reconstructed hydroxylated (0001) surface of hexagonal La$_2$O$_3$, carrying OH groups, following adsorption of 5.0 HCl per nm², 1.20 nm² cell by r2SCAN+rVV10 (remark: a rebuilt layer, which a real surface needn't reach; from a provisional projection) -> average La-O back-bond ICOHP before surface modification (bonds that stay intact, surface La that receives 1 added Cl) -3.18 eV, mean ICOHP of the intact La–O back bonds after modification, for surface La bonded to 1 added Cl -3.58 eV
initially bare bixbyite In2O3(111), after adsorbing 6.8 HCl per nm², 1.78 nm² cell by r2SCAN+rVV10 (remark: a rebuilt layer, which a real surface needn't reach; from a provisional projection) -> ⟨ICOHP⟩ of intact In–O back bonds before modification (lifted surface In bearing 3 added Cl) -4.16 eV, average ICOHP of the intact In–O back bonds after modification for a lifted surface In atom bonded to 3 added Cl -3.83 eV
fluorinated alpha-Al$_2$O$_3$(0001) with 15.3 bridging F/nm², following adsorption of 4.4 HF/nm², 1.37 nm² cell by r2SCAN+rVV10 (remark: a rebuilt layer, which a real surface needn't reach; from a provisional projection) -> average Al-O back-bond ICOHP before surface modification (bonds that stay intact, surface Al that receives 1 added F) -4.61 eV, mean ICOHP of the intact Al–O back bonds after modification, for surface Al bonded to 1 added F -4.75 eV
tetragonal SrTiO$_3$(001) with TiO$_2$ termination, initially bare, after uptake of 5.0 HBr/nm², 1.21 nm² cell by r2SCAN+rVV10 (remark: a rebuilt layer, which a real surface needn't reach; from a provisional projection) -> average Ti-O back-bond ICOHP before surface modification (bonds that stay intact, surface Ti that receives 1 added Br) -4.91 eV, mean ICOHP of the intact Ti–O back bonds after modification, for surface Ti bonded to 1 added Br -4.58 eV